Calculated properties

Crystal  Space group  Functional  Remark  Formation energy [eV/atom]
Al3PAs2  P3m1  PBE+D3  doubtful: it includes the strain energy of another functional's geometry  -0.53
Na2LiS3  Amm2  PBE+D3(BJ)  doubtful: it includes the strain energy of another functional's geometry  -0.95